Computed values

[r²SCAN+rVV10 with HSE06 band edges] BaSb2Se4 in P21/c, vacancy on the Se sublattice, Wyckoff position 4e (0.23, 0.16, 0.57), at the chemical potential limit most favorable to the defect (remark: further charges may be stable): formation energy ΔEf with the Fermi level at the center of the bandgap = 0.93 eV
[r²SCAN with HSE06 band edges] Li3SmSb2 in P-3m1, interstitial Li, in the growth that favours it most: formation energy ΔEf with the Fermi level at the center of the bandgap = 0.58 eV
[r²SCAN+rVV10 with HSE06 band edges] Tl2Rb3I5 in C2/m, Sr at the Rb position, Wyckoff 4i, x = 0.2, y = 0, z = 0.8, growth conditions giving the defect its lowest formation energy (remark: further charges may be stable): formation energy ΔEf with the Fermi level at the center of the bandgap = -0.05 eV
[r²SCAN with HSE06 band edges] ZnMg3O4 in Cm, Al at the Mg position, 2a site at x = 0.25, y = 0, z = 0.92, growth conditions giving the lowest defect formation energy: formation energy ΔEf with the Fermi level at the center of the bandgap = -0.91 eV